r2SCAN+rVV10 gives Ti4V4Re2O25 in P-1 a B_0 of 23 GPa.
r2SCAN+D4 gives CuTe2I in P21/c, monoclinic a B_0 of 19 GPa.
r2SCAN+U predicts that CuCrMo2O8 in P-1 has a B_0 of 21 GPa.
DFT (r2SCAN) predicts that Al8Mn4Dy in I4/mmm, tetragonal has a B_0 of 97 GPa.
DFT (PBEsol) gives LaB2C in R-3m, rhombohedral a B_0 of 148 GPa.
r2SCAN+rVV10 predicts that tin monosulfide (SnS) in I-4, tetragonal has a B_0 of 19 GPa. Experiment gives SnS (alpha) a bulk modulus of 36.6 GPa.
r2SCAN+rVV10 gives SnMg14Te16 in Cm, monoclinic a B_0 of 32 GPa.
DFT (r2SCAN) gives Ti3ScN2 in P63/mmc, hexagonal a B_0 of 170 GPa.